Computed values

r2SCAN meta-GGA run on HfZrS4 in Pc finished: mh* (harmonic average over directions) = 0.416 m0, max. Γ phonon freq. (computed cell) = 380.9 cm⁻¹
DFT-LDA run on InOBr in Pmmn (remark: doubtful) finished: mh* (harmonic average over directions) = 1.876 m0
DFT (PBE) run on Al6AsPN4 in Cm finished: mh* (harmonic average over directions) = 0.978 m0, ΔH_mix relative to Al3PN2 (Cmc21) and Al3AsN2 (Cmc21) = 1.880 meV per atom
PBEsol+U run on Na3LiCu4O4 in Imm2 (remark: doubtful) finished: mh* (harmonic average over directions) = 4.787 m0
DFT (PBE) run on HfZrP2Cl2 in Pm (remark: doubtful) finished: mh* (harmonic average over directions) = 1.454 m0
r2SCAN meta-GGA run on Pb4Hf2TiSnO12 in I4mm finished: mh* (harmonic average over directions) = 0.622 m0, ΔH_mix relative to Pb2HfTiO6 (P4mm) and Pb2HfSnO6 (P4mm) = 0.628 meV per atom
r2SCAN meta-GGA run on Pb2ZrTiO6 in Amm2 finished: mh* (harmonic average over directions) = 0.587 m0
PBE+D3(BJ) run on Bi4Te3SSe2 in Pm finished: mh* (harmonic average over directions) = 0.143 m0, ΔH_mix relative to Bi2Te2Se (P2/m) and Bi2S2Se (P2/m) = 18.82 meV per atom
PW91 run on HfSiC2 in P3m1 finished: mh* (harmonic average over directions) = 0.942 m0
DFT (PBE) run on CsRbH4P2O8 in Pm (remark: doubtful) finished: mh* (harmonic average over directions) = 5.177 m0
r2SCAN+rVV10 run on BiSbTe3 in R3m, atomically thin sheet, 1-layer finished: mh* (harmonic average over directions) = 0.385 m0
mBJ run on CsRbO6Cl2 in R3m (remark: doubtful) finished: mh* (harmonic average over directions) = 6.748 m0